Computed values

ZrHf₂GeO₈ (space group Pmm2); PBE; a-axis length 3.532 Å; unit-cell edge length b 3.560 Å; unit-cell edge length c 10.68 Å; ρ 8.023 g/cm³; mean nearest-neighbor separation 2.020 Å
AgAl intermetallic (space group P-6m2), under uniaxial strain of +1.6% in the [0001] direction; PBE; a-axis length 2.965 Å; unit-cell edge length c 4.479 Å; ρ 6.568 g/cm³; mean nearest-neighbor separation 2.819 Å; d_min(Ag–first shell) 2.819 Å; longest center-to-vertex distance in the Ag coordination polyhedron 2.965 Å
ScAlO₃ (scandium aluminum oxide) (space group C2/m), (001)-plane biaxial strain: +0.75%; LDA; a-axis length 10.94 Å; unit-cell edge length b 2.986 Å; unit-cell edge length c 6.479 Å; ρ 3.909 g/cm³; mean nearest-neighbor separation 1.904 Å; d_min(O–first shell) 1.791 Å [measured: unstrained ScAlO3 (perovskite, Pnma): density 4.28 g/cm³]
CdSn₂ZnO₄ (cadmium tin zinc oxide) (space group Imm2); PBE; a-axis length 5.597 Å; unit-cell edge length b 5.698 Å; unit-cell edge length c 9.351 Å; ρ 5.337 g/cm³; mean nearest-neighbor separation 2.120 Å
Ga₂PAs (space group P3m1), under uniaxial strain of +0.8% in the [0001] direction; LDA; a-axis length 3.871 Å; unit-cell edge length c 19.35 Å; ρ 4.866 g/cm³; mean nearest-neighbor separation 2.377 Å; d_min(Ga–first shell) 2.355 Å; longest center-to-vertex distance in the Ga coordination polyhedron 2.447 Å
SnZnCu₂STe₃ (space group P1); PBEsol; a-axis length 5.902 Å; unit-cell edge length b 5.903 Å; unit-cell edge length c 7.180 Å; ρ 5.882 g/cm³; mean nearest-neighbor separation 2.413 Å; d_min(Cu–first shell) 2.253 Å
Mo₂SSe₂Te (space group P-3m1); PBE+D3(BJ); a-axis length 3.296 Å; unit-cell edge length c 25.64 Å; ρ 7.011 g/cm³; mean nearest-neighbor separation 2.522 Å
ReMo₃S₆Se₂ (space group P-6m2); PBE+D3(BJ); a-axis length 3.192 Å; unit-cell edge length c 24.30 Å; ρ 6.385 g/cm³; mean nearest-neighbor separation 2.420 Å; d_min(Re–first shell) 2.390 Å; longest center-to-vertex distance in the Re coordination polyhedron 2.390 Å
Nb₃Cr₂FeB (niobium chromium iron boride) (space group Fd-3m); PBE; a-axis length 11.62 Å
Ge₃Sn₃N₈ (space group Pm), under uniaxial strain of +1% in the [001] direction; PBE; a-axis length 8.483 Å; unit-cell edge length b 3.284 Å; unit-cell edge length c 8.625 Å; ρ 5.456 g/cm³; mean nearest-neighbor separation 1.915 Å; d_min(N–first shell) 1.858 Å
Mo₃WS₈ (molybdenum tungsten sulfide) (space group P-6m2); PBE+D3(BJ); a-axis length 3.150 Å; unit-cell edge length c 24.17 Å; ρ 5.823 g/cm³; mean nearest-neighbor separation 2.402 Å
Rb2Te (space group P63/mmc), at 3 GPa; LDA; a-axis length 5.716 Å; unit-cell edge length c 7.132 Å; ρ 4.913 g/cm³; mean nearest-neighbor separation 3.389 Å; d_min(Te–first shell) 3.300 Å; longest center-to-vertex distance in the Te coordination polyhedron 3.751 Å [measured: Rb2Te (phase not stated) at ambient pressure: density 3.62 g/cm³ (pycnometric)]